The Va(O)-Zn(Sn) associate in tetragonal rutile SnO₂ (lowest formation energy configuration for each q) was studied in HSE06 (remark: not checked against measurements), where its transition level above valence band (+2/+1) equals 0.50 eV, its pressure coefficient of the transition level's height above the valence band (+2/+1) equals -2 meV/GPa and its pressure coefficient of the transition level's depth below the conduction band (+2/+1) equals 57 meV/GPa.
A Ga atom (with a share of the trapped electrons; neighbours O at 1.90, 1.91, 2.07 and 2.12 Å; nearest metal Ga at 2.60 Å; 1.85 Å from the defect) at an O vacancy holding one H (charge -1; as H on metal; the missing O was bonded to 1 In and 2 Ga; nearest metals Ga at 1.8 Å, Ga at 2.0 Å, In at 2.4 Å, Ga at 2.8 Å and In at 3.1 Å) in amorphous In-Ga oxide (In:Ga = 2:1) was studied in r²SCAN ΔSCF (remark: not checked against measurements; a learned potential made the glass; it may ionize in a larger cell; metals trap two of the electrons, and in HSE06 such forms are almost never as stable as charge +1; without the cell's charged background, about 0.2 eV higher per unit of positive charge), where its core-level Ga 2p binding-energy shift (relative to its element's mean in the defect-free film) equals -0.63 eV.
Within r²SCAN, an O atom (bonded to 4 In; 2.47 Å from the defect) at interstitial H (charge +1; as a hydroxyl; nearest metals In at 2.5 Å, In at 2.6 Å, In at 2.6 Å, In at 2.8 Å and In at 3.1 Å) in amorphous InGaZnO_x (In/Ga/Zn molar ratio 10/1/1) (remark: such values missed their lab check; a learned potential made the glass; includes a lasting rearrangement of the glass) is found to have a quadrupole coupling C_Q of ¹⁷O of 3.44 MHz and a field-gradient asymmetry η of 0.80.
Within LAK on r²SCAN geometries, an O atom (neighbours Ga at 1.83 Å (which has 4 O), In at 2.09 Å (5 O), In at 2.18 Å (6 O); 2.47 Å from the defect) at an O vacancy with one H 2.6 Å away (charge -1; as H on metal; the missing O was bonded to 3 In; the metals nearest to the vacant site are In at 1.7 Å, In at 1.8 Å, In at 2.3 Å, In at 3.1 Å and Ga at 3.4 Å) in amorphous InGaZnO_x (In/Ga/Zn molar ratio 2/1/1) (remark: such values missed their lab check; a learned potential made the glass; it may ionize in a larger cell; metals trap two of the electrons, and in HSE06 such forms are almost never as stable as charge +1) is found to have a quadrupole coupling C_Q of ¹⁷O of 4.53 MHz and a field-gradient asymmetry η of 0.36.
Within rev-vdW-DF2, N₂ on Rh(111) in the presence of preadsorbed EtCp (1.9 ligands/nm²) (surface cell area 1.57 nm²) is found to have a shortest bond from adsorbate N to surface Rh of 1.90 Å and a N-N bond length within the adsorbate of 1.13 Å.
Within transition-state theory on PBE0-D3(BJ) on r²SCAN+rVV10 geometries, one Ar atom in Ta₃N₅ with an amorphous structure (remark: not checked against measurements; a learned potential made the glass; uncertain by an order of magnitude or more; a real film may be far more permeable; in some cells a lower path may be missing, or what the saddle joins is unconfirmed, or the barrier is only a lower bound for its path) is found to have a log10 of the permeability in mol/(m s Pa) (dilute gas, 25 °C, median over 5 cells) of -108.1, a log10 of the permeability in mol/(m s Pa) (dilute gas, 200 °C, median over 5 cells) of -73.5 and a log10 of the permeability in mol/(m s Pa) (dilute gas, 400 °C, median over 5 cells) of -55.9.
The etch step SOCl2(g) → Cl (on 1 Al) + SOCl (on 1 Al and 1 N), with the surface's Al-N formed, and Al-N parted (SOCl2 breaking its S-Cl bond) on AlN(10-10) (clean surface) (0.93 nm² surface cell) was studied in HSE06-D3(BJ)//r²SCAN+rVV10 (remark: crowded by its periodic images), where its calculated gap of the thin slab with its surface states (before the step) equals 3.89 eV, its highest occupied level of the slab (before the step, relative to vacuum) equals -6.34 eV and its lowest unoccupied level of the slab (before the step, relative to vacuum) equals -2.45 eV.
An added F atom (bonded to 2 Al at 1.78 to 1.87 Å with an angle of 132°; 1.8 Å into the amorphous Al2O3 from the interface) at an O vacancy with added F (charge +1; 1.8 Å into the amorphous Al2O3 from the interface) in a stack of amorphous In₃GaZn₂O₈ with an amorphous Al₂O₃ overlayer was studied in r²SCAN ΔSCF on HSE06 geometries (remark: atoms' shifts narrowly missed their lab check; one small model of the interface; includes a wider rearrangement of the stack), where its core-level F 1s binding energy (on a scale that puts the mean O 1s line of the amorphous Al2O3 at 531 eV, calibrated to one measured line of each element) equals 687.04 eV.
Within LC-ωPBE-D3(BJ)/SMD//B3LYP-D4, the oxidation of the Ge–Si bond in the SiGe cluster model GeH₂(SiH₃)-SiH₃ by H₂O₂ in aqueous solution (concerted oxidation pathway, an alternative to the lowest one located, 6 additional explicit waters, etchant concentration 1 mol/L) (remark: this method missed its lab check; ωB97M-V's barriers for Ge and SiGe are far above those from measured etch rates) is found to have a Gibbs energy barrier at 25 °C (largest rise from the reactants or any minimum reached first) of 149.6 kJ/mol.
A vacancy of O in InGaZnO4 (P2/m) (Ga and Zn ordered in rows, charge +1, spin 1/2, on the O site with 3 In and 1 Zn at a mean 2.12 Å, about Cs symmetry, nucleus: O with 1 Zn at 2.03 Å and 3 In at 2.13 to 2.19 Å, 3.94 Å from the atom with the most spin) was studied in DD-PBE0 on HSE06 geometries (remark: this charge is never the stable one), where its isotropic ¹⁷O hyperfine coupling a equals -70.7 MHz, its axial ¹⁷O hyperfine coupling b (A∥ = a + 2b) equals -10.1 MHz, its quadrupole coupling eQVzz/h of ¹⁷O equals 1.53 MHz and its net spin on the atom (in its Voronoi cell) equals 0.068 electrons.
Within ωB97X-D3(BJ), the product complex of the gas-phase abstraction MoBr4 + SiCl3 → MoBr3 + SiBrCl3 (quartet) is found to have an entropy at 298 K and 1 bar relative to the separated reactants of -164.9 J/(mol K), a Mo-Cl distance (additional bond between the two reactants) of 2.71 Å, a Mo-Cl Mayer bond order (additional bond between the two reactants) of 0.29, a total Hirshfeld charge on the first reactant's atoms of -0.28 e and a net spin population on the first reactant's atoms of 2.93.
The Y(Al)-Y(Al) associate in α-Al₂O₃ (R-3c) (charge -1, spin 1/2, about C1 symmetry, nucleus: Al with 6 O at 1.79 to 2.05 Å, 4.91 Å from the atom with the most spin) was studied in r²SCAN on HSE06 geometries (remark: the isotropic part lacks core polarization), where its isotropic ²⁷Al hyperfine coupling a equals 49.1 MHz and its axial ²⁷Al hyperfine coupling b (A∥ = a + 2b) equals 1.91 MHz.
the reaction Al(C2H5)3* → Al(C2H5)2* + C2H5* on Al-terminated RuAl(100) precovered with 2.5 acac per nm² (1.61 nm² cell, acac: acetylacetonate) was studied in harmonic transition-state theory on RPBE//rev-vdW-DF2 (remark: may be too fast, as any rise to the separated fragments isn't counted), where its log10 of the reaction probability per collision from the gas (300 °C, if the layer doesn't block it) equals -32.0.
the surface reaction CH₃NH₂_ads → CH₃NH_ads + H_ads on single-crystal Pt(111) was studied in optB88-vdW//rev-vdW-DF2 (remark: the same calculation in rev-vdW-DF2 missed its lab check), where its activation barrier from the adsorbed reactant equals 1.33 eV and its energy of the transition state relative to the gas-phase reactant equals -0.10 eV.
An O atom (bonded to C, and to Zn of the surface; accepting an H bond from O) of intact adsorbed hexafluoroacetylacetone (enol) on ZnO(10-10) (wurtzite), fluorinated, 11.9 F per square nanometre (at a coverage of 0.75/nm²) was studied in r²SCAN ΔSCF on r²SCAN+rVV10 geometries (remark: its lab check passed, but had no case like this; the surface is metastable, as it has a lower form; at best metastable, as a reacted form is lower; a bond of the surface opens), where its initial-state part of the O 1s shift (relative to the substrate's own line) equals 1.06 eV.
Within r²SCAN, diffusion of interstitial Hf in Ta₄N₅ (I4/m) is found to have a Bader charge of Hf (in the lowest state) of 2.27 e, a magnetic moment of Hf (in the lowest state) of 0 μB, a relaxation volume (in the lowest state) of 10.1 Å³ and a shortest Hf-N distance (in the lowest state) of 2.15 Å.
Within r²SCAN+rVV10, a single Mo adatom on monolayer h-BN under 3% of biaxial tension is found to have a distance to the nearest B atom (at the easiest hop's saddle) of 3.01 Å, a height above the clean surface's outermost atom (at the easiest hop's saddle) of 2.95 Å, a Bader charge (at the easiest hop's saddle) of 0.07 e and a magnitude of its Hirshfeld spin moment (at the easiest hop's saddle) of 5.68 μB.
An In atom (with a share of the trapped electrons; neighbours O at 2.05, 2.16, 2.20, 2.31 and 2.42 Å; nearest metal Zn at 2.98 Å; 2.14 Å from the defect) at an O vacancy with one H 3.4 Å away (charge -1; as H on metal; the missing O was bonded to 1 In, 1 Ga and 2 Zn; the metals nearest to the vacant site are In at 1.4 Å, In at 2.1 Å, In at 2.1 Å, Zn at 3.0 Å and Ga at 3.4 Å) in amorphous InGaZnO_x (In/Ga/Zn molar ratio 4/2/3) was studied in r²SCAN (remark: a learned potential made the glass; metals trap two of the electrons, and in HSE06 such forms are almost never as stable as charge +1), where its gain of s electrons in the atom's sphere (relative to the same atom without the defect) equals 0.06.
Within ωB97M-V/C-PCM//B3LYP-D4, the cleavage of the Si–Si bond in the Si cluster model Si(OH)₃-SiH₂SiH₃ by aqueous OH⁻ (3 additional explicit H₂O, etchant at 1 mol L⁻¹, associative reaction path) (remark: this method missed its lab check) is found to have a Gibbs energy of the reactant complex relative to the separated reactants (25 °C) of -19.2 kJ/mol, a Gibbs energy of the first transition state relative to the separated reactants (Si-O forms, 25 °C) of 26.7 kJ/mol, a Gibbs energy of the first intermediate relative to the separated reactants (adduct, 25 °C) of 4.9 kJ/mol, a Gibbs energy of the second transition state relative to the separated reactants (Si-Si breaks, 25 °C) of 4.7 kJ/mol, a Gibbs energy of the second intermediate relative to the separated reactants (with the bond broken and a new group on the center, 25 °C) of -42.5 kJ/mol and a Gibbs energy of the third transition state relative to the separated reactants (H transfer, 25 °C) of -29.4 kJ/mol.
Within r²SCAN+rVV10, the etch step (*Si)2(*SiH)Si(OH) + HBr(g) → (*Si)2(*SiH)SiBr + H2O(g) (HBr replacing OH) on OH,H-co-terminated Si(100)-(2×1), one OH and one H per dimer, with same-side placement of every OH in the row (1.18 nm² surface cell) (remark: this method missed its lab check on barriers; a higher saddle may lie on the way; the saddle covers only a later part of the step; the surface is metastable, as it has a lower form) is found to have an activation barrier (from the adsorbed state) of 0.49 eV.
Within HSE06, O vacancy with added N near the amorphous Al₂O₃/amorphous InGaZnO₄ interface (depth in a-InGaZnO₄ = 6.6 Å, relative to interface 2) (remark: one site in one model; a metastable level; the glass itself may hold the carrier; the defect moves or rebonds away from this site; includes a wider rearrangement of the stack; an unsure charge correction; this method missed its lab check) is found to have a transition level above valence band of amorphous InGaZnO4 (+5/+4) of 2.35 eV.
the reaction AlH(CH₃)₂* + NiCl₂* → AlH(CH₃)₂Cl* + NiCl* on the Al-terminated Ni₂Al₃(10-11) surface was studied in RPBE//rev-vdW-DF2, where its activation barrier from the separately adsorbed reactants equals 0.57 eV.
2H-WS₂:N (P63/mmc, [N] = 3.7×10²⁰ cm⁻³, 1% of S sites) (layered bulk, neutral dopants in a periodic supercell, undoped r2SCAN+rVV10 lattice parameters, without SOC) was studied in r²SCAN on r²SCAN+rVV10 geometries (remark: the same calculation in HSE06 missed its lab check), where its optical effective mass (undoped host with as many holes in rigid bands) equals 0.712 m_e and its unscreened plasma energy (undoped host with as many holes in rigid bands) equals 0.844 eV.
Within r²SCAN with half a core hole, an O atom (neighbours Zn at 1.95 Å (which has 4 O), Zn at 1.97 Å (4 O), Zn at 1.98 Å (4 O), Zn at 1.99 Å (4 O)) in Ga-Zn-O in the amorphous phase (Ga:Zn at. ratio 1:5) (melt-quench model no. 4, without defects, 1 eV smearing, energy calibration from the experimental ZnO peak position) (remark: such values missed their lab check; a learned potential made the glass) is found to have an onset of the O K-edge absorption (where the cross-section reaches 0.25 Mb) of 532.05 eV, a centroid of the O K-edge absorption (over 528 to 548 eV) of 538.94 eV, a peak energy of the O K-edge absorption (1st of 3 peaks) of 536.7 eV, a peak energy of the O K-edge absorption (2nd of 3 peaks) of 543.1 eV and a peak energy of the O K-edge absorption (3rd of 3 peaks) of 546.1 eV.